Calculated properties

According to r²SCAN, Rh2Pt3 (I4/mmm, No. 139) has a lattice constant a of 2.748 Å, a lattice constant c of 19.41 Å, a density of 17.92 g/cm³, a mean distance to the nearest neighbour of 2.729 Å and a shortest distance between two atoms of 2.726 Å.

According to r²SCAN, MgRhF6 (R-3) has a lattice constant a of 4.997 Å and a lattice constant c of 13.55 Å.

According to PBEsol, a (110) film of FeSi2 (about 8 Å thick) has a lattice constant a of 3.775 Å, a lattice constant b of 5.338 Å, a mean distance to the nearest neighbour of 2.312 Å and a height between the outermost atoms of 5.971 Å.

At the r²SCAN level, a substitutional Cr impurity at the vanadium site in ZrV4Mo (F-43m, No. 216) (1 out of 16) shows a lattice constant a of 7.140 Å, a mean distance from the doped site to its 6 nearest neighbours of 2.468 Å and a change in volume per atom of -0.506 %.

According to r²SCAN, NiAl2 (Fm-3m) has a lattice constant a of 5.634 Å, a density of 4.184 g/cm³, a mean distance to the nearest neighbour of 2.440 Å and a mean distance from Ni to its 8 nearest neighbours of 2.440 Å.

At the r²SCAN level, AgGa2AsSe2 (I-4m2, No. 119) shows a lattice constant a of 3.984 Å and a lattice constant c of 18.31 Å.

According to PBEsol, Ga substituting for Si in ZrFe10Si2 (C2/m) (1 in 4) has a lattice constant a of 9.370 Å, a lattice constant b of 8.118 Å, a lattice constant c of 4.639 Å, a mean distance from the doped site to its 10 nearest neighbours of 2.484 Å and a change in volume per atom of 1.333 %.

According to r²SCAN, Pd substituting for Pt in Pt2NiAl3 (P-4m2) (1 in 8) has a lattice constant a of 4.067 Å, a lattice constant c of 5.967 Å, a mean distance from the doped site to its 8 nearest neighbours of 2.526 Å and a change in volume per atom of -0.066 %.